Al-substituting Co at the [001] symmetric tilt Σ5 (310) grain boundary in CsCl-type RhAl, one impurity atom per 0.84 nm²; r²SCAN (remark: not checked against measurements); energy change on moving the solute from a substitutional site in bulk RhAl to the most stable segregation site: -0.27 eV